Calculations on the α-Mg<sub>3</sub>Bi<sub>2</sub> (11-20) surface (9.3 Å thin film) with DFT (PBEsol) yield a mean NN distance of 2.919 Å, a separation of the film's two opposite outermost atomic planes of 7.530 Å and a closest atom–atom distance of 2.894 Å. Calculations on a (010)-oriented slab of TaW (~12 Å thick ({110} of the parent cubic lattice), outermost Ta replaced by Ti) with DFT (PBE) yield a mean NN distance of 2.735 Å, a thickness between the outermost atoms of 9.148 Å and a d<sub>NN</sub> between a substituted site and the rest of the film of 2.775 Å.